formula, system, theory, remark, quadrupole coupling C_Q of ¹¹⁵In [MHz]
a-In–Ga–Zn–O with cation ratio In:Ga:Zn = 5:1:6, "In atom (bonded to 6 O; 2.72 Å from the defect) at interstitial H (charge -1; as a hydroxyl; nearest metals Zn at 2.4 Å, Zn at 2.5 Å, In at 2.7 Å, Zn at 2.9 Å and Zn at 3.3 Å)", HSE06 on r2SCAN geometries, "such values missed their lab check, which had only other elements; a learned potential made the glass; it may ionize in a larger cell; metals trap two of the electrons, and in HSE06 such forms are almost never as stable as charge +1", -152